DFT results

According to hybrid DFT (HSE06), Sc6Al2N (Fm-3m) has a ΔH_f of -0.75 eV per atom.

According to DFT (r2SCAN), Sc substituting for Al in AlN (P42/mnm) (1 in 32) has a substitution energy E_sub of 0.01 eV.

According to SOGGA, a neutral H(i) center in SrPd2Ga (No. 194) (periodic cell with 32 atoms) has an electronic DOS in a window of about ±0.4 eV centered on the Fermi energy of 0.437 states/eV per atom.

At the HISS level, a Sn(Pd) center (next to 2 Pd and 8 Ti) in Ti3Pd5 (No. 123) (1 out of 20) shows an electronic DOS in a window of about ±0.4 eV centered on the Fermi energy of 0.393 states/eV per atom.

When Rh0.8Ru0.2 (alloy, Fm-3m) is measured, the Debye temperature is 454.7 K (calorimetric, from 1.4 to 4.2 K data, low-temperature specific heat). According to DFT (PBEsol), RuRh4 (No. 87) has an elastic modulus C33 of 495.6 GPa, an elastic modulus C44 of 229.4 GPa, a Poisson's ratio (Hill) of 0.246, a polycrystalline longitudinal sound velocity of 6.634 km s⁻¹, a transverse sound velocity v_t of the polycrystalline aggregate of 3.852 km s⁻¹ and a Debye temperature from elastic constants of 534.9 K.

Measurements on Mg2SiO4 (forsterite, Pnma) find a formation enthalpy of -520.4 kcal/mol (298 K). According to r²SCAN+D3(BJ), Mg2SiO4 (dimagnesium silicate) (No. 164) has a ΔH_f of -3.11 eV per atom.

At the r²SCAN+D3(BJ)-ATM+SOC level, a neutral V(Cu) center (11-fold site) in Cu3In2 (No. 164) (periodic cell with 45 atoms) shows an electronic DOS in a window of about ±0.4 eV centered on the Fermi energy of 0.221 states/eV per atom.

According to r²SCAN+SOC, B substituting for Si (site 1 of 7) in SnSi13 (Imm2) (1 in 26) (remark: doubtful: it includes the strain energy of another functional's geometry) has a substitution energy E_sub of 0.95 eV.